We ran r2SCAN on r2SCAN+rVV10 geometries on an unsupported 2-cation-layer Hf0.5Zr0.5O2 (111) slab cleaved from the monoclinic P21/c phase (Hf and Zr in alternate planes, with 4 H2O taken up on each face per 49 Å² cell) (remark: not checked against measurements) and found that its total energy referenced to the bulk monoclinic (P21/c) crystal and isolated H2O molecules at T = 0 K is -149.4 meV per cation.

We ran DFT-r2SCAN on migration of the Cl_F–v_F pair in calcium fluoride (CaF2) (No. 225) (path: the lowest for long-range travel, charge +1) (remark: not checked against measurements) and found that its diffusion barrier at -1.5% volume change under isotropic (hydrostatic) strain is 0.538 eV, its diffusion barrier at +1.5% volume change under isotropic (hydrostatic) strain is 0.473 eV, its Em at -2% biaxial (001) in-plane strain, most favourable orientation is 0.543 eV, its Em at +2% biaxial (001) in-plane strain, most favourable orientation is 0.483 eV, its activation energy for migration in the most favorable orientation, uniaxially stressed along [110] to -1% strain is 0.516 eV and its activation energy for migration in the most favorable orientation, uniaxially stressed along [110] to +1% strain is 0.512 eV.

We ran rev-vdW-DF2 on CH3CHCHC(CH3)O on Al/Rh-terminated RhAl(110) and found that its vibrational zero-point energy change accompanying adsorption is 0.02 eV, its adsorbate net charge from Bader charge analysis is -0.85 e, its adsorbate-induced work function change, one adsorbate per 1.01 nm² is -0.60 eV and its ω_max of the adsorbate (harmonic) is 3035 cm-1.

When slip by 1/2[1-10] on the (111) plane in gallium arsenide (GaAs) (No. 216) (in the shuffle set, with 2×10²⁰ free holes per cm³) is calculated with LDA on r2SCAN geometries (remark: not checked against measurements), the γ_usf, relaxed parallel as well as perpendicular to the slip plane is 1097 mJ/m².

We ran DFT-HSE06 on the Ag_Zn defect in zinc indium gallium oxide (ZnInGaO4) (No. 160) (remark: less sure for a partly filled d or f shell; a charge may not be stable; the carriers may be the host's own; the host's gap may be too narrow) and found that its (+2/+1) charge transition level above the VBM is 0.03 eV and its (+2/+1) charge transition level below the CBM is 3.01 eV.

We ran PBEsol on r2SCAN+rVV10 geometries on a shorted Hf0.5Zr0.5O2-based FeCAP (Pca21 phase, (111) orientation) with Pt(111) electrodes (6 cation planes thick, ordered alloy, fcc Pt strained to fit the film, abrupt single-domain model, polarization counted from cubic fluorite, polarized from bottom to top, with one O vacancy just under cation plane 2 from the bottom (by its place in the cubic fluorite), on a site that is threefold in the bulk, one per 45 Å², neutral cell) (remark: not checked against measurements; an electrode reconstructed; the defect is spread over several sites) and found that its uncorrected E_form per vacancy with μ set by O2 at 0 K is 3.56 eV.

We ran optB88-vdW//rev-vdW-DF2 on CHCHCHCCCHO* + O* → CHCHCHCCCO* + OH* on Ru(10-11) (remark: not checked against measurements) and found that its reaction energy for separately adsorbed reactants and products is 0.84 eV.

We ran HISS on a C dangling bond back-bonded to three Si atoms near the Al2O3/4H-SiC(0001) interface (1.0 Å into the 4H-SiC from interface 2, the C face, (000-1), of 4H-SiC against Al2O3, total charge +1, reaction: C-H → bare C + H in a nearby bond) (remark: one path at one site in one model; the products have a lower arrangement; the same calculation in HSE06 missed its lab check) and found that its energy of the final state relative to the neutral passivated site alone and a hole at the valence edge of 4H-SiC is 0.47 eV.

We ran B3LYP-D4/C-PCM with no outer waters on the aqueous [HfF7]³⁻ ion (capped trigonal prismatic, singlet) and found that its zero-point energy correction is 29.6 kJ mol⁻¹, its harmonic symmetric stretching wavenumber νs(Hf–ligand) is 497 cm-1 and its co-ordination number of the hafnium centre is 7.

When a vanadium-on-Hf substitution in monoclinic HfO2 (No. 14) (net spin 0 μB at charge +1 and 1 μB at charge 0) is calculated with DD-r2SCAN (remark: the host also self-traps holes; such barriers missed their lab check, and real ones can be far lower), the classical hole trapping barrier from configuration-coordinate potential energy curves, defect charge 0 before capture is 0.23 eV and the Marcus activation energy for hole capture by the defect in charge state 0 is 0.10 eV.

When one Ni atom on free-standing monolayer 1H-TaS2 with two S vacancies, one in each face and as close as they can be (where it lands) is calculated with rev-vdW-DF2, the Bader effective charge of Ni, positive for electron loss is -0.53 e, the Hirshfeld magnetic moment of Ni is 0.00 μ_B, the M_tot is 0 μ_B and the shortest Ni–Ta interatomic distance is 2.45 Å.

We ran PW6B95-D3(BJ) on a saddle from the learned potential OrbMol-v2 on the gas-phase ligand exchange Ni(CH2CHCH2)2 + Al(CH3)3 → Ni(CH2CHCH2)(CH3) + Al(CH2CHCH2)(CH3)2 (remark: not checked against measurements; DFT didn't confirm this saddle) and found that its saddle-point electronic energy relative to the reactant asymptote on the singlet PES (step 1 of 2) is -31.4 kJ mol⁻¹.

When the loss of H⁻ from InH2(OH) on gas-phase electron attachment to leave neutral InH(OH) is calculated with CCSD(T)//ωB97X-D3(BJ) (remark: not checked against measurements), the thermochemical threshold at 0 K is 2.23 eV.

When an isolated pair of neutral Li and Tl atoms (lowest electronic state found, head-on collision, by centre-of-mass energy) is calculated with scalar-relativistic MP2 (remark: not checked against measurements; lacks spin-orbit coupling, which matters here), the r_min(E = 1 eV) is 1.951 Å, the r_min(E = 3 eV) is 1.692 Å, the r_min(E = 10 eV) is 1.369 Å, the r_min(E = 30 eV) is 1.079 Å and the r_min(E = 100 eV) is 0.795 Å.

We ran HSE06-D3(BJ)//r2SCAN+rVV10 on the reaction PH3(g) → PH2* + H* (dissociative adsorption) at the two atoms of one dimer (bare Si and bare Si) on clean Si(001)-2×1, with one Sb atom just under the site (2.36 nm² cell) (remark: r2SCAN+rVV10 missed its lab check on barriers; its electronic state is in doubt) and found that its Ea from the adsorbed state is 0.88 eV, its transition-state energy relative to the separated reactants is -0.61 eV and its reverse barrier height Eb,rev is 1.68 eV.

When amorphous Ga2O3 containing one interstitial O2 molecule (charge 0, as a triplet O2 molecule, with O bonded to no metal, and O bonded to no metal) is calculated with DFT-r2SCAN (remark: a learned potential made the glass), the O–O bond distance is 1.205 Å, the wavenumber of the highest harmonic normal mode of the defect in a frozen host is 1571 cm-1 and the average partial charge of that oxygen from Bader analysis is -0.06 e.

We ran rev-vdW-DF2 on the surface reaction SiHI2* → SiI2* + H* on the Si-terminated PtSi(011) surface (axes b < a < c) (remark: this method missed its lab check) and found that its ETS − EIS, with the adsorbed reactant as initial state is 0.46 eV.

We ran r2SCAN-D4/SMD//B3LYP-D4 on aqueous-phase splitting by the OH⁻ ion of the In–N linkage in the [In(OH)3–NH2]⁻ cluster representing InN at high pH (3 further explicit waters, etchant at 1 mol/L, hydrolysis) (remark: this method missed its lab check; the change with temperature is unreliable; continuum solvation is poor at so high a charge; the metal has fewer neighbors than in many solids, so may react far more easily than its film; the metal may hold too few waters; ωB97M-V's barriers on metals are below measured ones) and found that its log10(k_Eyring/s⁻¹) per bond at 80 °C with 1 mol/L etchant is 9.4.

When Mo(CH2CHCH2)* → Mo(CH2CCH2)* + H* on Mo(321) is calculated with rev-vdW-DF2, the C–H distance in the transition state, breaking bond is 1.53 Å, the TS imaginary mode frequency with a frozen slab (absolute value) is 806 cm-1, the q_Bader(ads) at the TS is -1.19 e and the ZPVE correction to the forward barrier height is -0.18 eV.

When PhSH adsorbed on hydroxylated monoclinic ZrO2(-111), with 4.5 bridging OH per nm² (coverage 0.75 per nm², intact) is calculated with HSE06-D3//r2SCAN+rVV10 (remark: not checked against measurements; at best metastable, as a reacted form is lower in r2SCAN+rVV10), the adsorption energy (negative if bound) is -1.30 eV.

When the gas-phase dissociative ionization e⁻ + BMe3(NCMe) → BMe3⁺ + MeCN + 2 e⁻ (NCMe: acetonitrile) is calculated with CCSD(T)//ωB97X-D3(BJ) (remark: not checked against measurements), the thermochemical threshold at 0 K is 10.11 eV.

When an In atom (bonded to 5 O; 3.67 Å from the defect) at an O vacancy holding one H (charge -1; as H on metal; the missing O was bonded to 3 In and 1 Zn; nearest metals In at 1.9 Å, In at 2.2 Å, In at 2.2 Å, In at 2.4 Å and Zn at 2.9 Å) in amorphous In-Ga-Zn-O (In:Ga:Zn = 4:2:3) is calculated with LAK on r2SCAN geometries (remark: such values missed their lab check, which had only other elements; a learned potential made the glass; it may ionize in a larger cell; metals trap two of the electrons, and in HSE06 such forms are almost never as stable as charge +1), the nuclear quadrupole interaction constant C_Q(¹¹⁵In) is -79 MHz.

We ran LAK with a full core hole on r2SCAN geometries on an O atom (of a hydroxyl; neighbours Ga at 1.86 Å (which has 4 O), Ga at 1.92 Å (6 O); H at 0.996 Å; 1.0 Å from the defect) at interstitial H (charge +1; as a hydroxyl; nearest metals Ga at 2.3 Å, Ga at 2.4 Å, Ga at 2.6 Å, Zn at 2.7 Å and In at 2.7 Å) in amorphous In-Ga-Zn oxide (In:Ga:Zn = 2:2:1) (remark: such values missed their lab check; a learned potential made the glass) and found that its defect-induced shift of the same atom's O K-edge onset is 1.80 eV and its O K-edge absorption centroid shift relative to the same atom without the defect is 1.37 eV.

We ran binary-encounter-Bethe (BEB) theory on Hartree-Fock orbitals with an ωB97M-V threshold on gaseous Rh(MeCp)(C2H4) (name: (ethylene)(methylcyclopentadienyl)rhodium) (remark: not checked against measurements; Hartree-Fock's electronic state may differ from DFT's) and found that its electron-impact total ionization cross section (TICS) at 50 eV is 23.2 Å², its electron-impact total ionization cross section (TICS) at 70 eV is 24.5 Å², its electron-impact total ionization cross section (TICS) at 100 eV is 23.9 Å², its electron-impact total ionization cross section (TICS) at 200 eV is 19.1 Å², its electron-impact total ionization cross section (TICS) at 500 eV is 11.3 Å² and its electron-impact total ionization cross section (TICS) at 1000 eV is 6.89 Å².